ZrPd6Ga (Amm2) (+1.5% biaxial strain in the (001) plane) was studied in HISS, where its calculated E_gap equals 0.00 eV.

RaAs2O6 (P-31m) (+0.8% uniaxial strain along [1-100]) was studied in HSE06, where its calculated E_gap equals 5.12 eV.

Within HISS+SOC, Bi2SbGaSe6 (R3m) is found to have a calculated E_gap of 0.31 eV.

Within HISS, HfNbSe4 (No. 164) is found to have a calculated E_gap of 0.00 eV.

Within HSE12s, FePdAs (P4/nmm) (on the lattice of FePdP) is found to have a calculated E_gap of 0.00 eV.

Within DD-r2SCANH, Sn2HgC3N6 (No. 12) is found to have a calculated E_gap of 2.66 eV.

Ca2Rh (I4/mcm) was studied in HSE06, where its calculated E_gap equals 0.00 eV.

Within HSE06, Mg2In3MnS8 (No. 166) (under 1 GPa pressure) is found to have a calculated E_gap of 0.00 eV.